Simulation summary

a-GaZnO (Ga:Zn = 1:1), Ga atom (bonded to 5 O; 3.89 Å from the defect) at an O vacancy holding one H (charge -1; as H on metal; the missing O was bonded to 2 Ga and 1 Zn; nearest metals Zn at 1.7 Å, Ga at 1.9 Å, Zn at 2.5 Å, Zn at 3.0 Å and Ga at 3.1 Å); LAK on r2SCAN geometries (remark: such values missed their lab check; a learned potential made the glass; metals trap two of the electrons; includes a lasting rearrangement of the glass); ⁷¹Ga quadrupolar coupling constant C_Q: 20.3 MHz
bilayer of MoSiGeN4 (N-Si-N-Mo-N-Ge-N from the bottom) in AbBcBbA BaAcAaB stacking, site letters run upward through the stack, cations lowercase and anions uppercase; HSE06 on r2SCAN+rVV10 geometries (remark: not checked against measurements); Γ-point valence band edge referenced to the upper vacuum level: -6.177 eV; layer-projected weight of the valence band maximum (VBM) on layer 1 from the bottom: 1 %; layer-projected weight of the valence band maximum (VBM) on layer 2 from the bottom: 99 %; CBM at K vs. vacuum (top surface): -4.898 eV; layer-projected weight of the conduction band minimum (CBM) on layer 1 from the bottom: 100 %; layer-projected weight of the conduction band minimum (CBM) on layer 2 from the bottom: 0.00 %